Simulation summary

According to r2SCAN+rVV10, tricarbonyl(2,3-dimethylbutadiene)ruthenium adsorbed on bare NiSi(010), in the setting Pnma, whose b is the shortest axis (1.13 nm² cell) (remark: a lower, reacted state exists; includes a rearrangement of the surface; the slab has a lower form) has a shortest distance from the molecule's C to the surface's Si of 1.81 angstrom, a shortest distance from the molecule's O to the surface's Si of 1.74 angstrom, a shortest distance from the molecule's C to the surface's Ni of 1.83 angstrom, a maximum C-O bond elongation upon adsorption of 18 % and a q<sub>Bader</sub> of the adsorbed molecule of -2.26 e.